Relaxed structures from a DFT study of interstitial H near the interface of orthorhombic HfO2(100) on amorphous SiO2

They can include metastable forms and reference structures, such as a clean host or a free molecule. Learned potentials proposed many of the starting structures, and made any amorphous part.

A periodic cell (HHf50O174Si37, charge -1), relaxed in r2SCAN:
262
Lattice="11.2608 0 0 0.0512 11.2991 0 0 0 25.829" pbc="T T T"
O 9.636 7.972 -0.001
O 11.149 10.223 0.027
O 6.695 1.072 0.123
O 2.861 6.016 0.154
O 4.921 7.639 0.21
O 9.263 1.892 0.27
O 0.334 6.761 0.314
O 7.227 8.841 0.265
O 4.851 4.144 0.407
O 2.437 10.921 0.379
Hf 2.395 1.842 0.941
Hf 9.065 4.108 0.945
Hf 1.083 4.955 0.961
Hf 3.537 9.307 1.104
Hf 11.247 8.575 1.183
Hf 5.868 2.789 1.342
Hf 4.609 5.874 1.286
Hf 6.802 10.691 1.25
Hf 10.415 0.613 1.433
Hf 8.191 7.376 1.402
O 8.752 10.701 1.733
O 4.218 1.586 1.764
O 10.858 3.671 1.827
O 6.549 6.179 1.861
O 1.846 8.41 1.883
O 0.947 1.084 2.442
O 7.666 3.31 2.401
O 2.01 3.39 2.415
O 5.315 10.04 2.384
O 9.892 7.892 2.546
O 8.855 5.579 2.563
O 4.147 7.867 2.635
O 6.457 1.009 2.704
O 3.206 5.557 2.652
O 10.99 10.187 2.66
O 0.714 6.088 2.934
O 5.287 3.983 3.02
O 7.481 8.618 2.984
O 3.014 10.655 2.996
O 9.759 1.613 3.106
Hf 4.592 0.506 3.595
Hf 0.261 2.834 3.61
Hf 7.031 5.088 3.639
Hf 2.417 7.288 3.616
Hf 9.242 9.65 3.712
Hf 7.911 1.803 4.012
Hf 3.416 4.051 4.014
Hf 10.265 6.267 4.016
Hf 5.636 8.544 3.955
Hf 1.257 10.83 3.971
O 3.467 1.954 4.427
O 10.289 4.203 4.506
O 5.797 6.481 4.465
O 1.238 8.736 4.485
O 8.056 11.044 4.5
O 0.495 1.28 5.009
O 7.262 3.55 5.041
O 9.523 8.066 5.038
O 5.041 10.304 4.989
O 2.727 5.795 5.109
O 1.662 3.529 5.199
O 8.432 5.793 5.194
O 3.915 8.035 5.219
O 10.672 10.332 5.236
O 6.14 1.288 5.278
O 4.641 4.236 5.712
O 0.165 6.493 5.719
O 6.913 8.773 5.666
O 2.453 11.037 5.687
O 9.108 2.004 5.753
Hf 2.291 1.79 6.264
Hf 9.065 4.061 6.292
Hf 4.541 6.314 6.272
Hf 0.068 8.589 6.257
Hf 6.817 10.85 6.26
Hf 10.314 0.622 6.608
Hf 8.073 7.384 6.587
Hf 3.635 9.632 6.586
Hf 5.829 2.861 6.651
Hf 1.353 5.1 6.666
O 4.117 1.712 7.13
O 6.385 6.178 7.098
O 1.907 8.504 7.114
O 8.638 10.754 7.129
O 10.888 3.937 7.161
O 0.835 1.113 7.577
O 9.863 7.904 7.618
O 5.395 10.179 7.595
O 7.609 3.411 7.7
O 3.141 5.629 7.686
O 8.732 5.649 7.819
O 4.265 7.924 7.812
O 10.991 10.153 7.785
O 6.506 1.142 7.911
O 1.983 3.359 7.889
O 0.757 6.21 8.347
O 7.495 8.498 8.312
O 3.075 10.76 8.31
O 9.742 1.705 8.424
O 5.227 3.901 8.422
Hf 9.184 9.679 8.846
Hf 4.728 0.637 8.922
Hf 6.901 5.177 8.912
Hf 2.512 7.396 8.873
Hf 0.203 2.851 8.96
Hf 1.238 10.773 9.108
Hf 10.159 6.365 9.172
Hf 7.89 1.914 9.33
Hf 5.664 8.649 9.268
Hf 3.393 3.994 9.367
O 1.189 8.7 9.629
O 5.651 6.539 9.682
O 10.234 4.297 9.806
O 3.482 1.926 9.898
O 8.203 11.191 9.872
O 0.65 1.189 10.107
O 9.549 8.119 10.206
O 5.204 10.425 10.158
O 2.702 5.826 10.261
O 10.669 10.324 10.317
O 7.25 3.682 10.395
O 8.359 5.937 10.393
O 3.86 8.165 10.487
O 6.146 1.429 10.563
O 1.573 3.548 10.563
O 6.968 8.889 10.92
O 2.353 10.744 10.949
O 11.256 6.527 11.003
O 9.095 2.161 11.147
O 4.585 4.296 11.066
Hf 4.405 6.428 11.45
Hf 0.115 8.618 11.401
Hf 8.97 4.237 11.497
Hf 10.023 0.406 11.639
Hf 2.267 1.368 11.563
Hf 6.772 10.913 11.566
Hf 1.234 5.241 11.818
Hf 8.203 7.542 11.829
Hf 5.788 3.006 12.124
O 6.328 6.393 12.155
O 1.773 8.256 12.345
O 8.537 10.869 12.449
O 10.825 3.949 12.461
Hf 3.236 9.573 12.517
O 0.346 1.461 12.586
O 4.132 1.595 12.558
O 2.968 5.843 12.864
O 9.879 8.165 12.868
O 11.033 10.286 12.917
H 2.533 0.136 13.039
O 8.757 5.801 12.972
O 5.124 10.495 12.97
O 6.471 1.243 13.148
O 1.971 3.276 13.201
O 7.423 3.824 13.189
O 4.581 7.793 13.188
Si 0.354 2.868 13.349
O 7.266 8.301 13.519
Si 5.03 0.683 13.642
Si 6.069 7.264 13.565
O 4.67 3.677 13.735
O 0.727 5.816 13.745
Si 10.316 9.279 13.986
Si 7.769 5.155 14.116
Si 2.18 6.09 14.346
Si 3.208 3.561 14.357
O 2.78 9.72 14.448
O 6.475 6.055 14.617
O 11.088 2.695 14.819
O 0.269 8.724 14.889
O 9.154 9.626 15.071
O 2.767 4.85 15.207
O 4.845 0.769 15.266
O 2.402 7.326 15.34
O 2.894 2.324 15.377
Si 1.821 8.835 15.35
O 8.656 4.971 15.463
O 0.399 0.284 15.964
Si 11.091 1.782 16.141
Si 4.134 1.843 16.285
O 9.434 7.365 16.411
O 9.525 1.619 16.518
O 5.04 3.184 16.527
Si 9.113 8.956 16.558
Si 9.371 5.773 16.682
O 1.675 9.447 16.869
O 10.786 5.038 17.004
Si 0.466 10.476 17.177
O 0.61 2.659 17.257
O 7.492 3.068 17.286
O 7.669 9.144 17.337
O 10.291 9.718 17.394
Si 6.038 3.576 17.729
O 3.71 1.369 17.794
Si 8.716 2.173 17.791
Si 11.084 3.828 18.055
O 8.625 5.561 18.092
O 6.085 5.144 18.151
O 0.659 0.087 18.503
O 8.139 0.913 18.603
O 9.744 3.096 18.649
Si 7.005 8.902 18.82
O 5.579 2.712 19.018
Si 7.331 5.808 18.986
O 5.395 9.027 19.133
O 7.285 7.383 19.245
Si 4.25 1.833 19.278
O 0.699 4.333 19.289
O 1.282 6.899 19.664
O 7.707 9.94 19.839
Si 8.383 0.07 19.949
O 0.573 9.375 20.013
Si 0.268 10.943 19.99
O 4.673 0.522 20.097
O 9.978 11.154 20.244
O 3.296 2.668 20.318
Si 1.17 5.431 20.34
O 7.479 5.089 20.421
O 3.07 8.723 20.439
Si 1.534 8.231 20.552
Si 4.678 8.779 20.587
O 2.636 5.099 20.901
O 0.974 0.487 21.118
O 7.84 0.939 21.171
O 5.085 4.365 21.151
O 5.197 7.428 21.319
Si 3.576 3.898 21.379
O 0.181 5.508 21.626
Si 4.666 0.18 21.686
Si 6.573 4.637 21.677
O 5.089 9.918 21.672
O 1.014 7.944 22.065
O 3.236 0.408 22.337
O 7.206 3.286 22.269
Si 7.183 1.69 22.401
Si 1.675 0.675 22.543
O 5.682 1.11 22.532
O 6.473 5.772 22.83
Si 0.431 6.608 22.799
Si 5.445 7.027 22.874
O 3.396 3.655 22.98
O 1.397 2.156 23.131
O 4.058 6.701 23.616
O 1.21 10.894 23.643
O 8.06 1.39 23.734
O 10.332 6.74 23.652
O 6.156 8.226 23.723
O 1.6 6.212 23.823
Si 2.529 2.857 24.105
Si 2.799 6.961 24.641
O 3.32 1.736 24.934
O 2.626 8.487 25.138
Si 7.893 1.913 25.235
Si 10.135 6.422 25.247
Si 5.852 8.679 25.228
Si 1.133 11.068 25.233
O 1.884 3.584 25.463
O 10.632 4.775 25.498
O 7.407 3.415 25.591
O 5.18 10.104 25.606
O 0.579 1.239 25.747
O 8.588 5.878 25.791

A periodic cell (HHf50O174Si37, charge -1), relaxed in r2SCAN:
262
Lattice="11.2608 0 0 0.0512 11.2991 0 0 0 25.829" pbc="T T T"
O 11.152 10.226 0.016
O 6.703 1.083 0.111
O 2.866 6.02 0.147
O 4.923 7.648 0.215
O 9.27 1.917 0.299
O 0.338 6.775 0.308
O 7.228 8.854 0.263
O 4.855 4.154 0.384
O 2.436 10.923 0.376
Hf 2.39 1.842 0.948
Hf 9.069 4.124 0.944
Hf 1.087 4.971 0.967
Hf 3.537 9.308 1.098
Hf 11.243 8.583 1.179
Hf 6.799 10.703 1.243
Hf 5.864 2.8 1.327
Hf 4.607 5.872 1.283
Hf 10.418 0.613 1.428
Hf 8.187 7.386 1.393
O 8.749 10.706 1.725
O 4.219 1.597 1.762
O 10.859 3.691 1.829
O 6.548 6.188 1.849
O 1.845 8.42 1.875
O 0.943 1.086 2.438
O 7.658 3.32 2.391
O 2.004 3.39 2.417
O 5.314 10.047 2.383
O 9.885 7.901 2.539
O 3.179 5.563 2.629
O 8.848 5.589 2.555
O 4.141 7.874 2.639
O 6.457 1.017 2.688
O 10.987 10.191 2.659
O 0.703 6.106 2.928
O 5.271 4.011 2.992
O 7.475 8.62 2.985
O 3.014 10.664 2.998
O 9.76 1.617 3.098
Hf 4.596 0.514 3.593
Hf 0.252 2.839 3.604
Hf 7.023 5.098 3.625
Hf 2.406 7.297 3.61
Hf 9.235 9.655 3.705
Hf 7.91 1.807 3.995
Hf 3.401 4.06 3.997
Hf 10.251 6.279 4.005
Hf 5.629 8.553 3.954
Hf 1.257 10.83 3.97
O 3.459 1.96 4.413
O 10.282 4.214 4.492
O 5.785 6.489 4.451
O 1.23 8.743 4.48
O 8.047 11.046 4.493
O 0.494 1.282 5.005
O 7.25 3.55 5.012
O 9.511 8.075 5.032
O 5.03 10.31 4.997
O 2.714 5.801 5.09
O 6.134 1.286 5.249
O 1.651 3.536 5.187
O 8.419 5.801 5.183
O 3.913 8.039 5.228
O 10.665 10.335 5.237
O 9.108 2.004 5.732
O 4.634 4.243 5.686
O 0.146 6.507 5.705
O 6.904 8.78 5.67
O 2.442 11.034 5.696
Hf 2.283 1.794 6.254
Hf 9.047 4.062 6.272
Hf 4.54 6.314 6.26
Hf 0.052 8.6 6.26
Hf 6.814 10.856 6.254
Hf 10.318 0.625 6.601
Hf 5.816 2.855 6.621
Hf 1.323 5.11 6.637
Hf 8.07 7.391 6.581
Hf 3.62 9.629 6.594
O 4.112 1.692 7.093
O 10.863 3.951 7.143
O 6.38 6.198 7.08
O 1.893 8.487 7.096
O 8.642 10.753 7.119
O 0.841 1.118 7.579
O 9.853 7.914 7.613
O 5.391 10.175 7.612
O 7.591 3.403 7.652
O 3.121 5.63 7.656
O 8.721 5.647 7.81
O 4.242 7.928 7.835
O 11.008 10.174 7.811
O 6.488 1.136 7.88
O 1.934 3.39 7.869
O 0.737 6.244 8.323
O 7.494 8.506 8.319
O 3.055 10.722 8.341
O 9.731 1.712 8.39
O 5.213 3.932 8.363
Hf 4.716 0.604 8.91
Hf 6.907 5.162 8.888
Hf 2.466 7.408 8.85
Hf 9.184 9.693 8.853
Hf 0.165 2.858 8.955
Hf 10.141 6.35 9.18
Hf 1.228 10.84 9.161
Hf 7.885 1.882 9.305
Hf 3.375 4.035 9.264
Hf 5.684 8.646 9.26
O 3.418 1.939 9.691
O 5.662 6.56 9.653
O 1.236 8.773 9.666
O 10.283 4.318 9.82
O 8.145 11.149 9.854
O 0.608 1.236 10.121
O 2.671 5.837 10.215
O 9.54 8.122 10.204
O 5.118 10.384 10.216
O 7.269 3.644 10.291
O 10.66 10.343 10.345
O 8.352 5.913 10.389
O 6.122 1.373 10.525
O 3.853 8.15 10.516
O 1.637 3.528 10.61
O 4.583 4.342 10.954
O 11.26 6.556 10.987
O 6.939 8.888 10.96
O 9.122 2.147 11.083
O 2.412 10.89 11.132
Hf 4.432 6.357 11.406
Hf 0.098 8.623 11.407
Hf 2.412 1.64 11.523
Hf 8.88 4.184 11.532
Hf 6.711 10.906 11.617
Hf 10.061 0.445 11.674
Hf 1.202 5.237 11.805
Hf 8.187 7.503 11.824
Hf 5.475 2.854 11.993
O 6.348 6.329 12.12
Hf 3.369 9.406 12.213
O 1.792 8.225 12.287
O 10.806 3.94 12.455
O 8.47 11.043 12.48
O 0.371 1.442 12.643
O 2.981 5.775 12.8
O 9.846 8.161 12.857
O 10.989 10.272 12.932
O 8.754 5.793 12.97
O 6.051 1.2 13.14
O 5.109 10.324 13.079
O 7.559 3.715 13.217
O 4.591 7.683 13.155
O 1.916 3.271 13.283
O 3.209 0.8 13.437
Si 0.3 2.859 13.375
O 7.255 8.216 13.542
Si 6.079 7.154 13.554
O 4.538 3.418 13.711
O 0.762 5.839 13.731
H 2.642 0.112 13.914
Si 4.815 0.45 13.86
Si 10.287 9.251 13.99
Si 7.812 5.065 14.114
O 2.648 9.839 14.153
Si 2.24 6.103 14.279
Si 3.135 3.506 14.444
O 6.462 5.925 14.582
O 11.007 2.724 14.846
O 0.265 8.673 14.845
O 9.155 9.612 15.095
O 2.818 4.893 15.195
O 2.519 7.419 15.156
Si 1.839 8.886 15.16
O 4.819 0.667 15.492
O 8.695 4.987 15.48
O 2.85 2.357 15.566
O 0.403 0.318 15.931
Si 11.05 1.793 16.156
Si 4.121 1.84 16.413
O 9.484 7.37 16.445
O 9.502 1.581 16.576
O 5.042 3.181 16.581
Si 9.175 8.958 16.591
Si 9.395 5.778 16.703
O 1.785 9.513 16.68
O 10.804 5.041 17.045
Si 0.564 10.483 17.112
O 0.577 2.645 17.284
O 7.496 3.107 17.304
O 7.753 9.164 17.4
O 10.403 9.71 17.367
Si 8.691 2.187 17.828
Si 6.045 3.609 17.767
O 3.708 1.394 17.924
Si 11.078 3.824 18.091
O 8.637 5.578 18.108
O 6.093 5.182 18.174
O 0.837 0.027 18.462
O 8.057 0.956 18.647
O 9.73 3.103 18.682
Si 7.072 8.921 18.876
Si 7.351 5.824 19.012
O 5.6 2.769 19.077
O 5.459 9.062 19.171
O 0.714 4.317 19.316
O 7.326 7.396 19.299
Si 4.295 1.865 19.374
O 1.299 6.898 19.664
O 7.798 9.947 19.894
Si 0.351 10.951 19.938
Si 8.435 0.101 19.955
O 0.567 9.369 20.029
O 10.063 11.269 20.085
O 4.769 0.558 20.171
O 3.325 2.672 20.413
O 7.496 5.081 20.435
Si 1.18 5.434 20.351
O 3.09 8.732 20.415
Si 1.554 8.234 20.55
Si 4.699 8.783 20.599
O 2.641 5.112 20.928
O 1.049 0.471 21.093
O 7.953 0.926 21.231
O 5.094 4.402 21.197
O 5.206 7.423 21.323
Si 3.59 3.931 21.437
O 0.179 5.522 21.626
Si 4.718 0.175 21.746
Si 6.596 4.64 21.699
O 5.091 9.903 21.709
O 1.051 7.946 22.068
O 7.214 3.275 22.276
O 3.285 0.427 22.379
Si 7.246 1.68 22.43
Si 1.714 0.682 22.536
O 5.766 1.06 22.599
O 6.51 5.784 22.844
Si 0.443 6.619 22.8
Si 5.463 7.025 22.878
O 3.408 3.699 23.035
O 1.423 2.166 23.116
O 4.075 6.694 23.617
O 10.344 6.76 23.649
O 1.223 10.907 23.632
O 6.163 8.231 23.726
O 8.136 1.413 23.758
O 1.61 6.21 23.822
Si 2.531 2.866 24.123
Si 2.811 6.962 24.634
O 3.319 1.741 24.945
O 2.638 8.49 25.127
Si 7.912 1.929 25.249
Si 10.139 6.434 25.242
Si 5.852 8.686 25.228
Si 1.137 11.073 25.223
O 1.876 3.584 25.478
O 10.635 4.789 25.497
O 7.412 3.429 25.587
O 5.18 10.112 25.603
O 0.577 1.242 25.74
O 8.591 5.891 25.783
O 9.636 7.983 25.823

A periodic cell (HHf50O174Si37, net moment 1 μB), relaxed in r2SCAN:
262
Lattice="11.2608 0 0 0.0512 11.2991 0 0 0 25.829" pbc="T T T"
O 9.634 7.992 0.018
O 11.159 10.236 0.03
O 6.704 1.079 0.122
O 2.87 6.025 0.183
O 4.927 7.644 0.227
O 9.266 1.899 0.28
O 0.326 6.772 0.344
O 7.226 8.851 0.28
O 4.858 4.147 0.413
O 2.444 10.926 0.397
Hf 2.403 1.847 0.947
Hf 9.066 4.118 0.939
Hf 1.082 4.958 0.945
Hf 3.539 9.3 1.099
Hf 11.243 8.592 1.193
Hf 5.876 2.791 1.34
Hf 4.616 5.872 1.297
Hf 6.799 10.701 1.255
Hf 10.42 0.619 1.432
Hf 8.191 7.389 1.412
O 8.749 10.703 1.749
O 4.222 1.597 1.79
O 10.858 3.681 1.829
O 6.553 6.187 1.871
O 1.843 8.427 1.898
O 7.666 3.323 2.404
O 2.013 3.399 2.424
O 5.322 10.057 2.414
O 0.944 1.094 2.454
O 8.857 5.588 2.568
O 9.889 7.907 2.562
O 6.464 1.02 2.712
O 3.215 5.571 2.667
O 4.145 7.887 2.655
O 10.99 10.199 2.676
O 5.285 3.993 3.024
O 0.717 6.101 2.951
O 7.476 8.616 3.015
O 3.017 10.672 3.035
O 9.757 1.617 3.113
Hf 4.598 0.515 3.608
Hf 0.256 2.842 3.604
Hf 7.027 5.097 3.635
Hf 2.407 7.299 3.613
Hf 9.231 9.664 3.716
Hf 7.912 1.809 4.011
Hf 3.412 4.057 4.008
Hf 10.261 6.279 4.011
Hf 5.625 8.559 3.974
Hf 1.257 10.838 3.983
O 3.47 1.955 4.463
O 10.282 4.214 4.508
O 5.786 6.492 4.473
O 1.234 8.746 4.505
O 8.042 11.05 4.529
O 0.494 1.288 5.025
O 7.256 3.554 5.041
O 5.026 10.319 5.041
O 2.724 5.803 5.108
O 9.513 8.078 5.054
O 1.653 3.538 5.194
O 8.42 5.806 5.196
O 6.127 1.294 5.293
O 3.909 8.051 5.254
O 10.659 10.338 5.252
O 4.635 4.24 5.718
O 0.154 6.508 5.727
O 6.893 8.786 5.707
O 2.43 11.034 5.736
O 9.107 2.011 5.755
Hf 2.28 1.798 6.267
Hf 9.053 4.071 6.275
Hf 4.537 6.321 6.264
Hf 0.061 8.6 6.261
Hf 6.798 10.857 6.279
Hf 10.309 0.625 6.604
Hf 5.814 2.862 6.648
Hf 1.347 5.107 6.635
Hf 8.078 7.392 6.584
Hf 3.617 9.636 6.627
O 10.879 3.949 7.149
O 6.382 6.196 7.098
O 1.892 8.506 7.143
O 4.093 1.715 7.196
O 8.623 10.763 7.153
O 0.821 1.128 7.602
O 9.854 7.92 7.637
O 7.589 3.421 7.689
O 3.128 5.634 7.666
O 5.386 10.192 7.694
O 8.741 5.657 7.817
O 10.989 10.163 7.815
O 6.471 1.141 7.927
O 1.98 3.367 7.871
O 4.243 7.932 7.856
O 0.752 6.223 8.339
O 7.482 8.496 8.347
O 9.713 1.717 8.4
O 5.221 3.937 8.41
O 3.048 10.766 8.382
Hf 9.172 9.681 8.847
Hf 0.173 2.87 8.91
Hf 6.9 5.203 8.88
Hf 2.477 7.367 8.869
Hf 4.688 0.646 8.968
Hf 10.174 6.378 9.186
Hf 1.205 10.814 9.162
Hf 7.878 1.908 9.299
Hf 3.396 4.015 9.328
Hf 5.658 8.659 9.286
O 5.65 6.581 9.674
O 1.226 8.722 9.7
O 10.24 4.324 9.805
O 8.176 11.179 9.906
O 3.472 1.956 9.978
O 0.545 1.23 10.129
O 2.725 5.788 10.229
O 9.568 8.119 10.229
O 10.635 10.314 10.336
O 5.002 10.41 10.343
O 7.241 3.694 10.358
O 8.351 5.955 10.362
O 1.516 3.526 10.489
O 3.828 8.166 10.539
O 6.124 1.424 10.555
O 6.931 8.909 10.947
O 4.614 4.276 11.05
O 0.072 6.534 11.034
O 9.059 2.167 11.087
O 2.202 10.862 11.071
Hf 8.959 4.259 11.445
Hf 4.422 6.368 11.446
Hf 0.091 8.638 11.413
Hf 9.958 0.408 11.642
Hf 2.09 1.658 11.559
Hf 6.742 10.923 11.621
Hf 8.181 7.524 11.821
Hf 1.194 5.1 11.906
Hf 5.897 3.032 12.071
O 6.357 6.304 12.139
Hf 3.496 9.657 12.09
O 1.9 8.382 12.366
O 10.731 3.93 12.511
O 8.466 10.946 12.533
O 0.25 1.443 12.628
O 2.932 5.867 12.773
O 3.522 0.84 12.852
O 8.764 5.785 12.939
O 9.852 8.139 12.854
O 10.983 10.248 12.899
O 2.137 3.279 12.952
O 6.151 1.227 13.059
O 5.246 10.306 13.108
O 7.467 3.787 13.173
O 4.616 7.692 13.156
Si 10.79 2.625 13.477
O 7.285 8.208 13.534
O 4.651 3.342 13.597
Si 6.086 7.17 13.562
Si 4.854 0.499 13.737
H 9.407 2.13 13.657
O 0.762 5.797 13.789
Si 10.29 9.24 13.983
O 2.591 9.756 13.977
Si 7.825 5.124 14.112
Si 3.166 3.443 14.223
Si 2.254 6.058 14.3
O 6.491 5.957 14.609
O 0.281 8.636 14.802
O 0.177 2.796 14.919
O 2.927 4.811 15.066
Si 1.854 8.834 15.104
O 9.187 9.608 15.103
O 2.538 7.375 15.174
O 4.81 0.676 15.359
O 2.884 2.298 15.354
O 8.752 4.959 15.427
O 0.47 0.338 15.983
Si 11.223 1.85 16.206
Si 4.115 1.851 16.29
O 9.529 7.344 16.403
O 9.621 1.725 16.491
O 5.059 3.173 16.486
Si 9.236 8.934 16.595
O 1.868 9.524 16.583
Si 9.435 5.754 16.68
O 10.827 5 17.043
Si 0.649 10.463 17.107
O 7.51 3.099 17.229
O 10.497 9.662 17.343
O 0.673 2.636 17.424
O 7.82 9.146 17.402
Si 6.05 3.588 17.692
O 3.679 1.421 17.804
Si 8.734 2.208 17.752
Si 11.094 3.822 18.142
O 6.102 5.159 18.122
O 8.632 5.574 18.057
O 8.109 0.941 18.531
O 1.016 11.221 18.489
O 9.723 3.111 18.679
Si 7.101 8.921 18.867
O 5.59 2.736 18.989
Si 7.348 5.815 18.968
O 5.484 9.062 19.15
Si 4.257 1.865 19.274
O 7.332 7.387 19.274
O 0.68 4.353 19.376
O 1.315 6.918 19.702
Si 8.464 0.132 19.881
O 7.815 9.977 19.866
Si 0.374 10.932 19.945
O 10.043 0.006 19.978
O 4.687 0.543 20.077
O 0.52 9.352 20.133
O 3.315 2.691 20.331
O 7.495 5.08 20.394
Si 1.191 5.458 20.393
O 3.093 8.782 20.39
Si 1.574 8.249 20.592
Si 4.706 8.808 20.574
O 2.656 5.117 20.946
O 1.03 0.475 21.11
O 8 0.987 21.151
O 5.113 4.365 21.162
O 5.177 7.447 21.322
Si 3.603 3.91 21.399
Si 4.708 0.204 21.665
Si 6.606 4.647 21.667
O 0.194 5.544 21.67
O 5.114 9.938 21.666
O 1.144 7.936 22.128
O 7.261 3.307 22.263
O 3.295 0.45 22.353
Si 7.268 1.707 22.365
Si 1.723 0.68 22.538
O 5.771 1.114 22.468
O 6.499 5.796 22.808
Si 0.471 6.631 22.841
Si 5.452 7.034 22.869
O 3.43 3.659 23
O 1.425 2.157 23.133
O 4.075 6.691 23.632
O 1.256 10.901 23.647
O 8.096 1.401 23.732
O 10.363 6.797 23.675
O 6.154 8.234 23.73
O 1.609 6.185 23.882
Si 2.551 2.86 24.11
Si 2.821 6.955 24.658
O 3.338 1.745 24.956
Si 7.904 1.919 25.228
O 2.64 8.484 25.153
Si 5.855 8.683 25.235
Si 1.149 11.077 25.233
Si 10.138 6.445 25.257
O 1.892 3.587 25.467
O 10.631 4.79 25.494
O 7.414 3.42 25.591
O 5.182 10.107 25.624
O 0.59 1.246 25.754
O 8.592 5.897 25.799
